At the MACE-MPA-0 (machine-learned potential) level, a neutral Ir vacancy in IrO2 (P42/mnm, #136) (24-atom host supercell, O-rich regime) shows a formation energy of -0.01 eV.

According to DFT (PBE), a neutral Sn vacancy in cubic Rb2SnBr6 (36-atom supercell, referenced to the pure elements) (remark: doubtful: the cell's symmetry or starting geometry may have kept it from a lower structure) has a formation energy of 7.24 eV.

At the MACE-MPA-0 (machine-learned potential) level, neutral Ni on the Co site in CoPtNi (P3m1, #156) (27-atom supercell, referenced to the pure elements) shows a formation energy of 0.00 eV.

At the r2SCAN+rVV10 level, a neutral Mo-on-Al antisite (next to 8 Al and 4 W) in WMoCuAl5 (P4/mmm) (32-atom cell, from the pure elements) (remark: doubtful: it includes the strain energy of another functional's geometry) shows a formation energy of 1.44 eV.

At the r2SCAN+rVV10 level, a neutral He interstitial defect in B1 MgO (32-atom host supercell, O-rich regime) shows a formation energy of 3.43 eV.

At the DFT (PBEsol) level, a neutral O interstitial defect in MgHgSeTe (P3m1, #156) (36-atom supercell, referenced to the pure elements) shows a formation energy of -1.55 eV.

At the SevenNet-0 (machine-learned potential) level, a neutral O vacancy in alpha-cristobalite SiO2 (P41212) (24-atom cell, O-rich) shows a formation energy of 5.31 eV.

According to DFT (PBE), a neutral H interstitial in Sc2In2AlN5 (R3m) (40-atom cell, from the pure elements) (remark: doubtful: it includes the strain energy of another functional's geometry) has a formation energy of 2.30 eV.

According to DFT (PBEsol), neutral Ti on the Cu site in Ti2CuAl (Pmmm, #47) (32-atom supercell, referenced to the pure elements) has a formation energy of 0.79 eV.

At the LAK level, a neutral Ga vacancy in Heusler LiPd2Ga (Fm-3m, #225) (32-atom supercell, referenced to the pure elements) (remark: doubtful: it includes the strain energy of another functional's geometry) shows a formation energy of 1.28 eV.

According to SevenNet-l3i5 (machine-learned potential), a neutral Si vacancy in ZrSiO4 (F-43m, #216) (24-atom supercell, referenced to the pure elements) has a formation energy of 13.87 eV.

At the PET-OMat-S (machine-learned potential) level, a neutral Si vacancy (site 3 of 3) in SnSiGe2 (P1) (24-atom cell, from the pure elements) shows a formation energy of 1.18 eV.

According to DFT (r2SCAN), a neutral H interstitial in 3C-SiC (F-43m) (54-atom cell, C-rich) (remark: doubtful: it includes the strain energy of another functional's geometry) has a formation energy of 2.95 eV.

At the MACE-MPA-0 (machine-learned potential) level, a neutral Ru vacancy (site 4 of 4) in MoRu7 (Cmm2, #35) (32-atom host supercell, Mo-rich regime) shows a formation energy of 2.81 eV.

At the DFT (PBE) level, a neutral O vacancy (site 5 of 5) in Cd2SiMoO7 (Cm, #8) (33-atom supercell, referenced to the pure elements) (remark: doubtful: it includes the strain energy of another functional's geometry) shows a formation energy of 3.86 eV.

According to DFT (PBEsol), a neutral Na vacancy in NaH (Fm-3m, #225) (32-atom host supercell, H-rich regime) (remark: doubtful) has a formation energy of 2.63 eV.